{"formula": "CsMnSb", "sg": "P4/nmm", "xc": "HSE06", "computed energy gap [eV]": 1.41}
{"formula": "Ba2SeF2", "sg": "#70", "xc": "HSE06", "computed energy gap [eV]": 3.64}
{"formula": "Ta3Ru5", "sg": "#65", "xc": "r2SCAN", "computed energy gap [eV]": 0.00}
{"formula": "K3Pu2O7", "sg": "#139", "xc": "r2SCAN", "computed energy gap [eV]": 0.00}
{"formula": "CuPtF6", "sg": "Cc", "xc": "r2SCAN", "computed energy gap [eV]": 0.92}
{"formula": "Cs2SrPu3O12", "sg": "#166", "xc": "r2SCAN", "computed energy gap [eV]": 1.05}
{"formula": "CeAc2CrO6", "sg": "#225", "xc": "HSE06", "computed energy gap [eV]": 0.96}
{"formula": "Ti3ICl7", "sg": "#8", "xc": "HSE06", "computed energy gap [eV]": 1.17}
{"formula": "Cs3Pm2AcTe6", "sg": "C2/m", "xc": "HSE06", "remark": "4f levels left out", "computed energy gap [eV]": 2.10}
{"formula": "C16H12I2N4", "sg": "#14", "xc": "HSE06", "computed energy gap [eV]": 2.21}
{"formula": "CeSc(BO3)2", "sg": "#148", "xc": "HSE06", "computed energy gap [eV]": 4.68}
{"formula": "Ag5Fe2F12", "sg": "#12", "xc": "HSE06", "computed energy gap [eV]": 1.94}
{"formula": "CaSO4", "sg": "#31", "xc": "HSE06", "computed energy gap [eV]": 7.90}
{"formula": "C17H15BrO2S", "sg": "#2", "xc": "HSE06", "computed energy gap [eV]": 3.55}
{"formula": "GdY2N3", "sg": "P-3m1", "xc": "HSE06", "computed energy gap [eV]": 0.69}
{"formula": "BaTeF6", "sg": "#12", "xc": "HSE06", "computed energy gap [eV]": 5.65}
{"formula": "LiH3As2O7", "sg": "#12", "xc": "HSE06", "computed energy gap [eV]": 5.72}
{"formula": "SrAg2SnSe2S2", "sg": "#5", "xc": "HSE06", "computed energy gap [eV]": 0.81}
{"formula": "AcGaSe2", "sg": "#11", "xc": "HSE06", "computed energy gap [eV]": 2.28}
{"formula": "CoTa3S6", "sg": "#182", "xc": "HSE06", "computed energy gap [eV]": 0.00, "measured": "band gap = 0 eV (metallic, no gap)"}
{"formula": "Ba7Mn(BO3)6", "sg": "#148", "xc": "HSE06", "computed energy gap [eV]": 3.01}
{"formula": "La3Rh2PdSn3", "sg": "#189", "xc": "r2SCAN", "computed energy gap [eV]": 0.00}
{"formula": "Sr3SeO6", "sg": "#9", "xc": "HSE06", "computed energy gap [eV]": 4.44}
{"formula": "La8MgAl2", "sg": "#71", "xc": "r2SCAN", "computed energy gap [eV]": 0.00}
{"formula": "HgIn2F2", "sg": "I4/mmm", "xc": "HSE06", "computed energy gap [eV]": 0.00}
{"formula": "Mn(PO4)(OH)", "sg": "#2", "xc": "HSE06", "computed energy gap [eV]": 2.64}
{"formula": "LiUF4", "sg": "C2/c", "xc": "HSE06", "computed energy gap [eV]": 2.94}
{"formula": "FrAuH2", "sg": "#166", "xc": "HSE06", "computed energy gap [eV]": 4.04}
{"formula": "CrVO5", "sg": "#62", "xc": "HSE06", "computed energy gap [eV]": 2.32}
{"formula": "TlBiPa2O8", "sg": "I-4", "xc": "HSE06", "computed energy gap [eV]": 2.50}
{"formula": "KTl2TbBr6", "sg": "#146", "xc": "r2SCAN+rVV10", "remark": "4f levels left out", "computed energy gap [eV]": 4.34}
{"formula": "CaCuAu", "sg": "#12", "xc": "r2SCAN", "computed energy gap [eV]": 0.00}